| compound | space group | system | theory | remark | result | measured |
|---|---|---|---|---|---|---|
| MoAsF | R3m | sheet, 1 layer | r2SCAN meta-GGA | doubtful | electron affinity χ 4.6 eV | - |
| CdK4AsP | R3m, No. 160 | - | r2SCAN meta-GGA | - | bulk modulus B 17 GPa | - |
| Cu6Ag (0 0 1) | C2/m, No. 12 | t_film = 11.5 Å | r2SCAN meta-GGA | - | work function 4.2 eV | - |
| rock-salt CdS | Fm-3m, No. 225 | substitutional manganese on the cadmium site, site fraction 1/16 | r2SCAN meta-GGA | - | substitutional energy -0.6 eV | - |
| Mg4GeSnO8 | P3m1, No. 156 | substitutional silver on the magnesium site (site 2 of 2), site fraction 1/8 | DFT (PBE) | - | calculated widest band gap in the vicinity of the Fermi level 0.874 eV; calculated HOMO-LUMO gap 0.000 eV | - |
| HfO2 | P4_2/nmc, No. 137 | - | DFT (PBE) | - | calculated minimum direct energy gap 4.799 eV | HfO2 (phase not stated): smallest direct gap = 5.9 eV |
| Ge4Bi3SbTe10 | Pm, No. 6 | - | optB88-vdW | doubtful | calculated Eg 0.1 eV | - |
| Pd2Co2Fe | C2/m, No. 12 | - | EAM (force field) | - | bulk modulus B 179 GPa | - |
| SiGe | Amm2 | - | DFT-LDA | doubtful: it includes the strain energy of another functional's geometry | E_form 0.0 eV atom⁻¹ | - |
| VMoC2 | R-3m | (10-10) surface, 3.5 Å film | DFT (PBEsol) | - | surface energy σ 2.7 J/m^2 | - |
| TaVO5 | Pmn21 | - | RPBE | - | E_form -2.5 eV atom⁻¹ | - |
| AlSc2N3 | Immm, No. 71 | - | DFT (PBEsol) | - | a 3.061 Å; lattice constant b 4.419 Å; lattice constant c 9.158 Å; crystal density 4.261 g/cm^3; mean distance to the closest neighbouring atom 2.126 Å; average distance from Al to its 6 nearest neighbors 2.131 Å | - |